Calculated properties

Q: What does DFT-r2SCAN give for the (116) surface of Cu6CdFe2Sn3S12 (I-4) (remark: may be polar)?
A: The surface energy is 0.4 J/m2.

Task: estimate the AMSET without the carriers' screening of phonons (r2SCAN's bands fitted to HSE06's, with spin-orbit coupling) result for orthorhombic BaSrMgP2 (No. 36).
Answer: share of polar phonons in the pure crystal's scattering of electrons at 900 K 95 %, ratio of the best axis's peak power factor with electrons at 900 K by AMSET to the worst axis's at that doping 7.6, peak power factor with electrons at 900 K by AMSET along the best axis 14.0 μW/(cm K²), conductivity with 10¹⁹ electrons per cm³ at 900 K by AMSET 13 S/cm and mobility with 10¹⁹ electrons per cm³ at 900 K by AMSET 8 cm²/(V s)

When CsHoZnTe3 (Cmcm) is measured, the density is 5.847 g/cm³ (orthorhombic, 153 K, calculated from X-ray cell).
Task: estimate the DFT-HSE06 result for orthorhombic CsHoZnTe3 (No. 63).
Answer: density 5.59 g/cm³ and energy above competing phases -24 meV/atom

Task: estimate the r2SCAN+rVV10 result for Li2HgTl (P4/mmm).
Answer: formation energy -0.3 eV/atom